{"formula": "monoclinic Bi7InS12", "sg": "Pm, No. 6", "xc": "r2SCAN+rVV10", "bulk modulus B [GPa]": 34}
{"formula": "triclinic Lu8Al7SbO24", "sg": "P-1, No. 2", "xc": "DFT (r2SCAN)", "bulk modulus B [GPa]": 206}
{"formula": "tetragonal Cs3Al12O5N9", "sg": "P-42m, No. 111", "xc": "r2SCAN+rVV10", "bulk modulus B [GPa]": 30}
{"formula": "Ba16LaCu7TaTe7O48", "sg": "Cmmm", "xc": "r2SCAN+U", "bulk modulus B [GPa]": 121}